DFT results

At the r2SCAN ΔSCF level, F on O's site next to a vacancy of O in HfZrO4 [Pc] (polar orthorhombic phase, Hf and Zr in alternate (001) planes, charge +1, on the O site with 2 Hf at 2.12 to 2.24 Å and 2 Zr at 2.15 to 2.26 Å and the O site with 2 Hf at 2.04 to 2.13 Å and 1 Zr at 2.17 Å, atom: Hf with 5 O at 2.09 to 2.15 Å and 1 F at 2.15 Å, 2.0 Å from the defect) (remark: such values missed their lab check, which had only other elements; the frozen core may make Hf's shifts 10 to 20% too large) shows a core-level Hf 4f binding-energy shift (relative to the perfect crystal) of -0.09 eV, an initial-state part of the Hf 4f shift (relative to the perfect crystal) of 0.30 eV and a final-state (screening) part of the Hf 4f shift (relative to the perfect crystal) of -0.39 eV.

According to detailed balance with unit sticking on r2SCAN+rVV10//rev-vdW-DF2, C2H2* on Si-terminated NbSi2(10-12) (remark: the same calculation in rev-vdW-DF2 missed its lab check on binding energies) has a log10 of the desorption rate constant in s⁻¹ (200 °C) of -13.6, a log10 of the desorption rate constant in s⁻¹ (300 °C) of -8.3 and a log10 of the desorption rate constant in s⁻¹ (400 °C) of -4.5.

At the scalar-relativistic MP2 level, the carbon–indium neutral-atom pair in isolation (state: lowest found, energy reference: free atoms) (remark: not checked against measurements) shows an interaction energy (0.45 Å apart) of 844.4 eV, an interaction energy (0.5 Å apart) of 631.4 eV, an interaction energy (0.6 Å apart) of 354.7 eV, an interaction energy (0.7 Å apart) of 203.9 eV, an interaction energy (0.8 Å apart) of 121.8 eV and an interaction energy (0.9 Å apart) of 75.38 eV.

At the r2SCAN molecular dynamics level, one impact of a neutral 36 eV Ar atom on graphite(0001) (incident along the normal, on a line that passes 0.70 Å from C at the top and 0.72 Å from C at the top, slab at 0 K, at the moment of the greatest force on the projectile) (remark: one trajectory, not a mean) shows a force on the projectile of 30.4 eV/Å, a distance from the projectile to the nearest C atom of 1.57 Å, a depth of the projectile (below the host's highest atom, negative above it) of -1.14 Å and a kinetic energy of the projectile of 14.79 eV.

According to harmonic transition-state theory on rev-vdW-DF2, the reaction cod* + O* → cyclo[CH2CH2CHCHCH2CHCHCH]* + OH* on Rh(211) (cod: 1,5-cyclooctadiene) (remark: this method missed its lab check on barriers) has a log10 of the forward rate constant in s⁻¹ (200 °C, per site at unit coverages) of -1.5, a log10 of the forward rate constant in s⁻¹ (300 °C, per site at unit coverages) of 1.1, a log10 of the forward rate constant in s⁻¹ (400 °C, per site at unit coverages) of 2.9 and a log10 of the backward rate constant in s⁻¹ (300 °C, per site at unit coverages) of -3.5.

At the r2SCAN+rVV10 level, a free-standing (112) film of 10 cation layers cut from tetragonal (P42/nmc) ZrO2 (indexed on a 3.6 × 3.6 × 5.2 Å cell, bare) (remark: not checked against measurements) shows an effective coordination number in cation layer 1 (counted from the surface, mean of both faces) of 5.2, an effective coordination number in cation layer 2 (counted from the surface, mean of both faces) of 6.0, an effective coordination number in cation layer 3 (counted from the surface, mean of both faces) of 6.75, an effective coordination number in cation layer 4 (counted from the surface, mean of both faces) of 6.4 and an effective coordination number in cation layer 5 (counted from the surface, mean of both faces) of 6.7.

At the HSE06 on r2SCAN+rVV10 geometries level, Mg-doped Pbcn HfO2 (3.12 cat.% Mg) with compensating O vacancies on 1.56% of O sites (Hf31MgO63 SQS supercell, one configuration, matched to the polar phase's (001) plane at 0% biaxial strain, own lowest-energy orientation) (remark: not checked against measurements) shows a calculated band gap (counting any defect levels) of 5.59 eV.

At the r²SCAN level, P-doped Ge (Fd-3m, 8.1×10²⁰ cm⁻³, 1.85 at.% substitutional P) (neutral dopants on a regular lattice, r2SCAN cell of the dopant-free crystal, SOC off, L valley used for the CBM) (remark: the same calculation in HSE06 missed its lab check) shows a rise of the absorption edge (undoped host with as many electrons in rigid bands) of 0.525 eV, an optical effective mass (undoped host with as many electrons in rigid bands) of 0.176 m_e and a unscreened plasma energy (undoped host with as many electrons in rigid bands) of 2.52 eV.

According to r²SCAN, the (H_i–P_Si) defect complex in beta-silicon nitride (M_tot = 0 μ_B at q = +2, M_tot = 1 μ_B at q = +1, metastable state at q = +2) (remark: a lower electronic state was found; it has rearranged away from the named sites; one charge is never the lowest (negative U); the pair isn't bound at some charges; the carrier changes its orbital on the way; one vibration describes it poorly; from an extrapolated curve; such barriers missed their lab check, and real ones can be far lower) has a classical capture barrier from the configuration-coordinate curves (electron capture at charge +2) of 0.01 eV, a Marcus capture barrier (electron capture at charge +2) of 0.04 eV and a Marcus capture barrier (hole capture at charge +1) of 0.06 eV.

At the r2SCAN+rVV10 level, the reaction O-H* + TiI4 → O-TiI3* + HI (first ligand exchange) on low-cristobalite SiO2(101) carrying 4.9 single (Q³) SiOH groups per 100 Å² (lateral cell size 1.63 nm²) shows a calculated gap of the thin slab with its surface states (before the step) of 6.71 eV and a calculated gap of the thin slab with its surface states (after the step, with any gaseous product gone) of 2.71 eV.

According to r2SCAN+rVV10 + transition-state theory with a kT/h prefactor, a regular Si-O bond near the interface of HfO2/SiO2 on Si0.75Ge0.25(001) strained to Si (0.5 Å into the amorphous SiO2 from interface 1, the upper (001) face of Si0.75Ge0.25 against SiO2, total charge 0, reaction: Si-O + HF → Si-F + H-O) (remark: one path at one site in one model; not checked against measurements) has a log10 of the zero-point-corrected forward rate per second (at 125 °C) of 1.7, a log10 of the zero-point-corrected forward rate per second (at 400 °C) of 6.5, a log10 of the zero-point-corrected reverse rate per second (at 125 °C) of 4.0 and a log10 of the zero-point-corrected reverse rate per second (at 400 °C) of 7.9.

According to r2SCAN-D4//ωB97X-D3(BJ), the gas-phase dissociative electron attachment e⁻ + 4-MeOC6H4NH2 → C6H6N (SMILES Nc1cc[c]cc1) + OCH3⁻ (parent molecule: 4-methoxyaniline) (remark: not checked against measurements) has a thermochemical threshold energy at 0 K of 2.58 eV.

According to HSE06 on r2SCAN geometries, an O atom (bonded to 1 In, 1 Ga and 2 Zn; 1.84 Å from the defect) at interstitial H (charge +1; as a hydroxyl; nearest metals Zn at 2.2 Å, Ga at 2.3 Å, In at 2.4 Å, In at 2.6 Å and Zn at 2.7 Å) in amorphous InGaZnO4 (remark: such values missed their lab check; a learned potential made the glass) has a quadrupole coupling C_Q of ¹⁷O of -2.42 MHz.

At the r2SCAN+rVV10 level, a Si atom (in C6H19N3Si; bonded to 3 N, and to O of the surface) of reacted SiH(NMe2)3 (rearranged) on Ir(111)-(2×2) with 0.25 ML of O in fcc sites (adsorbed at a surface density of 0.98 × 10¹⁴ per cm²) (remark: other products may be lower) shows a shortest bond length Si-N of 1.70 Å, a longest bond length Si-N of 1.87 Å, a bond length Si-O (to the surface) of 1.57 Å and a height above the adsorbate-free surface's top heavy atom of 1.8 Å.

At the RPBE on rescaled PBEsol geometries level, cleavage through a sheet of S on Co sites in the (0001) plane of Co [P63/mmc] (4.78 S per nm² or 1 per 4 primitive cells of the plane, neutral cell, cut between atomic planes 1.98 Å apart) (remark: not checked against measurements) shows a change in the rigid work of separation per S atom (from the pure crystal's) of -1.58 eV, a peak traction (in rigid separation, estimated at PBEsol's peak opening) of 21.3 GPa and a relative change in the peak traction (from the pure crystal's, estimated at PBEsol's peak opening) of -26.2 %.

According to harmonic transition-state theory on RPBE//rev-vdW-DF2, the dissociation of adsorbed 1,3-cyclohexadiene into adsorbed cyclo[CH2CHCHCHCHCH] and adsorbed H on Mo(321) (chd: 1,3-cyclohexadiene) has a log10 of the forward rate constant in s⁻¹ (200 °C) of 5.3, a log10 of the forward rate constant in s⁻¹ (300 °C) of 6.6, a log10 of the forward rate constant in s⁻¹ (400 °C) of 7.5, a log10 of the backward rate constant in s⁻¹ (300 °C, per site at unit coverages) of 2.8 and a log10 of the reaction probability per collision from the gas (300 °C) of 0.0.

According to r2SCAN-D4//ωB97X-D3(BJ), the gas-phase dissociative ionization e⁻ + CoH2 → CoH + H⁺ + 2 e⁻ (remark: not checked against measurements) has a thermochemical threshold energy at 0 K of 15.87 eV.

According to ωB97M-V/C-PCM//B3LYP-D4, the aqueous reaction H2O + Si(GeH3)3(SiH2OH) → SiH2(OH)2 + SiH(GeH3)3 (undissociated molecules at 1 mol/L in pure water, no explicit solvent) (remark: checked against only a few measurements) has a Gibbs energy of reaction at 25 °C of -108.3 kJ/mol.

According to HSE06+rVV10 on r2SCAN+rVV10 geometries, lone tin atom on a free-standing one-layer 1T-HfS2 membrane with one missing S atom in the top face (remark: not checked against measurements; assumes that the spin changes freely) has a barrier to pass through the sheet from where it lands (from above) of 3.85 eV and a barrier to pass through the sheet from where it lands (from below) of 2.39 eV.

At the r2SCAN on r2SCAN+rVV10 geometries level, a C atom (in C4H8O; bonded to 2 H and 2 C; one of 2 alike) of reacted butanal (inserted into a surface Si-Si bond) on dimerized Si(100) (2×1) fully covered by OH/H pairs, one per dimer, with the OH groups in line along one side of the row (adsorbed at a surface density of 0.85 × 10¹⁴ per cm²) (remark: other products may be lower) shows a Bader charge of C (ground state) of 0.05 e, a Bader charge of C (with the core hole, counting its charge) of -1.08 e, an adsorbate's gain of Bader electrons with the core hole (which overstates the charge transfer) of 0.16 and a range of the initial-state C 1s shifts over the like atoms (highest less lowest) of 0.16 eV.

According to GGA-PBEsol, tungsten disilicide [I4/mmm, tetragonal] (C11b structure, equibiaxial tension in the (100) plane, out-of-plane stress relaxed) has a mean in-plane true stress (at 0.8% biaxial strain) of 4.23 GPa, a mean in-plane true stress (at 2% biaxial strain) of 9.96 GPa, a mean in-plane true stress (at 4% biaxial strain) of 17.8 GPa, a mean in-plane true stress (at 6% biaxial strain) of 23.6 GPa and a mean in-plane true stress (at 8% biaxial strain) of 27.8 GPa.

According to rev-vdW-DF2, the reaction 3 Mo(CO)6(g) + 4/3 SiH3Cl(g) → Mo3Si(s) + 1/3 SiCl4(g) + 18 CO(g) + 2 H2(g) (remark: this method missed its lab check, putting depositions too far uphill) has an electronic reaction energy of 13.75 eV, a reaction free energy with each gas at 1 bar (200 °C) of 2.05 eV, a reaction free energy with each gas at 1 bar (300 °C) of -0.16 eV and a reaction free energy with each gas at 1 bar (400 °C) of -2.35 eV.

At the PBE0-D3(BJ)//ωB97X-D3(BJ) level, the gas-phase reaction Si(CH3)2(N(CH3)2)2 + Si(O)(OSiH3)3 → Si(CH2)(CH3)(N(CH3)2)2 + Si(OH)(OSiH3)3 (second reactant: a molecular model of a non-bridging oxygen, which is an Si-O radical; surface modeled: silica) (remark: not checked against measurements) shows a reaction enthalpy at 298 K of -85.4 kJ/mol.

At the LDA level, t-Hf0.5Zr0.5O2:Ni (P42/nmc) with 9.38% Ni on the cation sublattice and 4.69% charge-compensating V_O on the O sublattice (zero stress, one Zr15Hf14Ni3O61 special quasirandom structure (SQS)) (remark: not checked against measurements; the tetragonal cell is distorted, and is tetragonal only on average) shows a mean optical permittivity of 5.52.

According to PBE0-D3(BJ)/SMD//B3LYP-D4, HF-assisted hydrolysis of the Si–O bond in the SiO2 cluster model Si(OH)2F-OSi(OH)3 in aqueous solution (3 added explicit waters, c(etchant) = 1 mol/L, along the associative path) (remark: this method missed its lab check; in ωB97M-V/SMD it lies below a neighboring minimum, so is no barrier from that side) has a Gibbs energy of the first transition state relative to the separated reactants (Si-O forms, 25 °C) of 43.6 kJ/mol.

According to r²SCAN, Ag diffusion via vacancies in dimolybdenum nitride [I4_1/amd, tetragonal] (replacing molybdenum, with a molybdenum-site vacancy as its partner) (remark: not checked against measurements; the host's order may not be its lowest; the perfect host can distort, which makes this less sure; activation energies built on it missed their lab check) has a migration barrier (in all three dimensions) of 3.58 eV and a top of the highest hop in which the guest moves (above the lowest guest-vacancy pair) of 1.57 eV.

According to r²SCAN, a free-standing 1.48 nm thick (100) film of TiN [Fm-3m] (7 atomic layers) (remark: this method missed its lab check on elements' work functions) has a work function of 2.72 eV.

At the HSE06 level, a Sc_Zr center in zircon-type ZrSiO4 (remark: not checked against measurements) shows a highest stable charge of 1 e and a lowest stable charge of -1 e.

According to RPBE//rev-vdW-DF2, the bimolecular surface reaction of Al(CH3)2 and WF6 adsorbates to Al(CH3)2F and WF5 adsorbates on the (110) face of tungsten (remark: an adsorbed state has a lower form, perhaps behind a barrier; only an estimate, as no saddle converged) has an activation barrier from the separately adsorbed reactants of 0.56 eV.

According to RPBE + Boltzmann transport, the Li-Ir-In compound LiIrIn2 [Fm-3m, cubic] (remark: the same calculation in r2SCAN missed its lab check) has an electron mean free path at 295 K, as ρλ over the phonon-limited resistivity of 9.43 nm and a current-weighted electron mean free path at 295 K of 10.2 nm.

According to transition-state theory on HSE06-D3(BJ)//r2SCAN+rVV10, the reaction O-H* + RuCpEt(CO)2 → O-Ru(C5H5)(CO)2* + C2H6 (RuCpEt(CO)2 = dicarbonyl(cyclopentadienyl)(ethyl)ruthenium) on native copper oxide modeled as Cu2O(100) with 5.6 bridging OH nm⁻² (1.43 nm² supercell, gas pressure 10 Pa) (remark: r2SCAN+rVV10 missed its lab check on sticking probabilities; with estimated vibrations) has a log10 of the rate constant of the reaction from the adsorbed state in s⁻¹ (250 °C) of -7.5.

At the ωB97X-D3(BJ) level, gaseous Al(CH2tBu)Cl2⁺ (doublet, cation of: dichloro(neopentyl)aluminium) shows a Hirshfeld charge on the Al atom of 0.57 e, a Hirshfeld charge on the neopentyl ligand of 0.65 e, a Hirshfeld charge on each Cl atom of -0.10 e, a Hirshfeld spin population on the Al atom of 0.12, a Hirshfeld spin population on the neopentyl ligand of 0.78 and a Hirshfeld spin population on each Cl atom of 0.06.